Computed values

With DFT-r2SCAN, we obtain for YSc2RhGa3Ge2 (Amm2) a ΔH<sub>f</sub> of -0.86 eV atom⁻¹.
Calculations on PtSe (P42/m) with DFT-r2SCAN yield an elastic constant C<sub>16</sub> of -16.6 GPa.
Calculations on CeMg<sub>2</sub>TiN<sub>4</sub> (Pmn2<sub>1</sub>, #31) with DFT-r2SCAN yield a 5d-projected electron count per Ce site in the occupied bands of 1.9, an occupied Ce 5d band center relative to the valence band maximum of -2.65 eV, a 4f-projected electron count per Ce site in the occupied bands of 0.9, an occupied Ce 4f band center relative to the valence band maximum of -1.22 eV, a 3d-projected electron count per Ti site in the occupied bands of 2.3 and an occupied Ti 3d band center relative to the valence band maximum of -2.28 eV.
With r2SCAN shifted to the HSE06 gap, we obtain for AgVO<sub>3</sub> (P2<sub>1</sub>/m, #11) a n (E ∥ a, λ = 589 nm) of 2.16, a real part of the refractive index for E ∥ b at 589 nm of 2.24 and a refractive index at 589 nm normal to the ab plane of 2.30.
With r2SCAN+rVV10, we obtain for Rb2Dy2US6 (C2/m, #12) an atomic volume of 29.4 Å³ per atom.
Calculations on Cr<sub>2</sub>Co<sub>3</sub>Ni<sub>3</sub> (Pmmm, #47) with DFT-r2SCAN yield an ε<sub>2</sub>^inter(0.5 eV) of 78, an ε<sub>2</sub>^inter(0.75 eV) of 55, an ε<sub>2</sub>^inter(1 eV) of 43, an ε<sub>2</sub>^inter(1.25 eV) of 39, an ε<sub>2</sub>^inter(1.5 eV) of 42 and an ε<sub>2</sub>^inter(2 eV) of 47.
With DFT-r2SCAN, we obtain for SrCu<sub>2</sub>Ge<sub>2</sub> (I4/mmm, #139) a bulk modulus K of 80 GPa.
With DFT-HSE06, we obtain for Zr<sub>3</sub>Br<sub>4</sub>Cl<sub>2</sub> (P3m1, #156) a calculated direct band gap of 1.81 eV and a calculated E<sub>gap</sub> with SO coupling of 1.01 eV.